Within r2SCAN meta-GGA, the PdNiGe$_2$ (0 1 0) surface (Pmc2$_1$) (d$_{slab}$ = 11.9 Å) is found to have a density of states within about 0.2 eV of the Fermi level of 0.420 states/eV per atom.

The (11-20) surface of Si3GeSn2 (P3m1) (8.2 Å film, hydrogen-capped) was studied in WC, where its electron affinity equals 3.39 eV.

A neutral Al vacancy (5-fold site) in alpha-Al2S3 (P61) (30-atom cell) was studied in DFT (PBE), where its net spin moment of the cell equals 1 μB and its largest spin moment on one atom equals 0.289 μB.

Within DFT-LDA, the TiNiAl$_2$ (1 0 0) surface (I4/mmm) (d$_{slab}$ = 4.3 Å) is found to have a density of states within about 0.2 eV of the Fermi level of 1.157 states/eV per atom.

Within r2SCAN meta-GGA, the TiMoN$_2$ (10$\bar{1}$0) surface (P$\bar{3}$m1) (d$_{slab}$ = 9.8 Å) is found to have a work function of 4.17 eV.

A $\mathrm{Ge_{Al}}$ center (site 2 of 2) in ordered In$_{0.25}$Al$_{0.75}$As (I4/mmm) (1 in every 12 substituted) was studied in DFT (PBEsol), where its density of states within about 0.4 eV of the Fermi level equals 0.400 states/eV per atom.

Within PET-MAD-S 1.6 (machine-learned potential), Tl6SiGeF14 (Cmmm) is found to have a formation energy of -2.54 eV per atom.

A neutral $\mathrm{O_{i}}$ center in Laves phase KBi$_2$ (supercell size: 24 atoms) was studied in DFT (PBE), where its largest shift of a host atom equals 0.304 Å.

Within DFT (PBEsol), the rocksalt KF (0 0 1) surface (d$_{slab}$ = 5.3 Å) is found to have an ionization potential of 6.00 eV. Measurements on KF (Fm-3m) find an ionisation energy of 10.44 eV (photoelectric threshold).

Within DFT (PBE), a neutral $\mathrm{v_{O}}$ center (site 4 of 4) in CaGa$_4$O$_7$ (C2/c) (supercell size: 24 atoms) is found to have a mean outward shift of the defect site's first shell of neighbours of -0.173 Å and a largest shift of a host atom of 0.225 Å.

WGe$_2$ (I4/mmm) was studied in DFT-LDA (remark: doubtful: it includes the strain energy of another functional's geometry), where its formation energy equals -0.03 eV per atom.

zincblende Sn$_{0.5}$Ge$_{0.5}$ was studied in DFT (PBE) (remark: doubtful), where its density of states within about 0.2 eV of the Fermi level equals 0.057 states/eV per atom.